r2SCAN meta-GGA run on Cs2RbCa2VMo2O12 (space group C2/c) finished: density = 3.69 g/cm³, energy above competing phases = 53 meV/atom, cohesive energy = 5.38 eV/atom
r2SCAN meta-GGA run on Co3RhSn3Ge3Te6 (space group R3) finished: bulk modulus = 85 GPa
r2SCAN+rVV10 run on ScZrAsTe (space group R3m) finished: volume = 22 Å³/atom
r2SCAN meta-GGA run on Ba3Ga2Ge4 (space group P-62m) finished: theoretical band gap = 0.0 eV